Computed values

sodium sulfide (111) on a silicon(100) substrate, fit 2; r2SCAN+rVV10 with HSE06 band edges; valence offset (film less substrate) -2.25 eV; conduction offset (film less substrate) 0.221 eV
zinc tin phosphide (100) on a barium stannate (100) substrate, fit 2; r2SCAN+rVV10 with HSE06 band edges; valence offset (film less substrate) 1.91 eV; conduction offset (film less substrate) 1.05 eV
lead telluride (100)/SrMg₂N₂(0001); r2SCAN+rVV10; work of separation 0.706 J/m²; shortest distance across 2.42 Å; interface dipole 1.24 eV
Ba₂BiSbO₆(10-14) on a cubic cadmium selenide (110) substrate; r2SCAN+rVV10 with HSE06 band edges; valence offset (film less substrate) -0.796 eV; conduction offset (film less substrate) 0.515 eV
P-3m1 CaMg2Bi2(0001) on P-62m CaAgP(10-10); r2SCAN+rVV10 with HSE06 band edges; valence offset (film less substrate) 0.166 eV; conduction offset (film less substrate) 0.594 eV
bilayer with In2Se3-tet on top of antimony triiodide; r2SCAN+rVV10 with HSE06 band edges; electron barrier from the lower sheet into the upper 0.0341 eV
Fm-3m Ba2MgWO6(100) on Fd-3m Si(100); r2SCAN+rVV10; work of separation 1.72 J/m²; shortest distance across 1.69 Å; interface dipole -3.83 eV
tin dioxide (100)/indium antimonide (110); r2SCAN+rVV10; work of separation 0.944 J/m²; shortest distance across 2.16 Å; interface dipole 1.44 eV
aluminum(111)/chromium(111), fit 3; r2SCAN+rVV10; work of separation 3.57 J/m²; shortest distance across 2.49 Å; contact potential 0.292 eV
ditantalum nitride (10-10) contact to monoclinic HZO(001) [ferroelectric hafnia (100)]; r2SCAN+rVV10 with HSE06 band edges (remark: this method failed a lab check: a barrier's change between two metals on one substrate); electron barrier 1.53 eV; hole barrier 4.19 eV
HgIn(01-12)/magnesium carbonate (10-14); r2SCAN+rVV10 (remark: this method failed a lab check: work of separation); work of separation 0.404 J/m²
hexagonal molybdenum disulfide (0001) on a MgO₂H₂(0001) substrate; r2SCAN+rVV10 with HSE06 band edges; valence offset (film less substrate) 0.281 eV; conduction offset (film less substrate) -4.82 eV